First-principles data

Formula, Space group, Case, Functional, Remark, Result, experimental value
Al2Ge2O7, C2/m, -, SCAN0, -, calculated energy gap 6.9 eV, -
cadmium telluride (CdTe), -, +0.5% strain applied along the [111] axis, DD-RSH-CAM, -, calculated min. direct gap 1.538 eV, "unstrained CdTe (sphalerite, F-43m): band gap = 1.5 eV (at Γ)"
AgCuHgGeSe4, "I-4, No. 82", -, PBEsol, without LO-TO splitting, top zone-centre optical mode 256 1/cm, -
ordered Ga0.8Al0.2P0.8As0.2, "I-4m2, No. 119", -, r2SCAN, -, lowest optical phonon frequency at Γ (imaginary shown as negative) 74.83 1/cm, -
AlGa2PSb2, "I-4m2, No. 119", -, LDA, -, stiffness matrix element C13 46.05 GPa; stiffness matrix element C33 102.0 GPa; stiffness matrix element C44 46.13 GPa; Poisson's ratio (Voigt–Reuss–Hill average) 0.254; estimated Vickers hardness (empirical correlation) 5.681 GPa; longitudinal wave speed cL in a polycrystal 4.846 km s⁻¹, -
La2ScAu, P4mm, -, PBEsol, -, incompressibility 38 GPa, -
HfTa2C2, "Immm, No. 71", -, r²SCAN+SOC, -, calculated energy gap 0.0 eV, -
ordered ZnS0.375Se0.125Te0.5, "P3m1, No. 156", -, LC-ωPBE, -, calculated min. direct gap 5.960 eV, -
PdNiGe, "P4/nmm, No. 129", +0.5% strain applied along the [001] axis, r²SCAN+rVV10, -, "average DOS within approximately ±0.2 eV of the Fermi level 0.161 states/eV per atom; strain energy 0.238 meV per atom; σ (uniaxial, tension positive) 1.078 GPa", -
Ba3Bi2, "P-3m1, No. 164", -, r2SCAN, -, mean atomic volume 47 Å³ per atom, -
SnSiO4, Cmmm, +1% biaxial strain in the (010) plane, OFR2, -, calculated min. direct gap 1.984 eV, -
solid hydrogen peroxide (HO), "P4_12_12, No. 92", under an applied pressure of 8 GPa, r²SCAN+D3(BJ), without LO-TO splitting, top zone-centre optical mode 3231 1/cm, -
VTaP2, "Imm2, No. 44", -, PET-MAD-S 1.6 (machine-learned potential), -, mean atomic volume 15 Å³ per atom, -
Al2In, "Pmmn, No. 59", in the Mg2In lattice, mBEEF, -, average DOS within approximately ±0.2 eV of the Fermi level 0.485 states/eV per atom, -
ordered ZrS0.5Se0.5Te, "P3m1, No. 156", biaxially strained by -1% in the (0001) plane, r²SCAN+rVV10, -, lattice parameter along the a axis 3.823 Å; c lattice constant 12.93 Å; crystal density 5.565 g/cm^3; average nearest-neighbour interatomic distance 2.712 Å; distance from tellurium to the closest atom in its first coordination shell 2.902 Å; maximum first-shell bond length around tellurium 2.913 Å, -
AgAsSe, Pnma, on the lattice of AgSbSe, r2SCAN, -, "average nearest-neighbour interatomic distance 2.506 Å; ⟨dNN⟩ (As site, 4-fold coordination) 2.629 Å", -
Tl3VSe4, "I-43m, No. 217", -, PBEsol, -, mean atomic volume 28 Å³ per atom, -
Mo2RuAl, "Immm, No. 71", -, WC, -, ΔEf -0.3 eV per atom, -
CsSrInCl6, "P312, No. 149", -, r²SCAN+D3(BJ), -, ΔEf -2.1 eV per atom, -
GaAl2B2As5, "R3m, No. 160", -, LDA, doubtful: the gap is so narrow that the bands may be inverted, effective mass of electrons 0.23 m0, -
AuCuSc2O4, "P-6m2, No. 187", under an applied pressure of 4 GPa, AM05, -, mean atomic volume 13 Å³ per atom, -
Ti4PtLi, P4/mmm, -1.6% biaxial strain in the (110) plane, r2SCAN, without LO-TO splitting, top zone-centre optical mode 407 1/cm, -
La2Ag2O5, "C2/m, No. 12", -, r²SCAN+D3(BJ)+SOC, -, average DOS within approximately ±0.2 eV of the Fermi level 0.265 states/eV per atom, -
TiAg5, P-62m, on the lattice of ScAg5, SOGGA11, -, average DOS within approximately ±0.2 eV of the Fermi level 0.912 states/eV per atom, -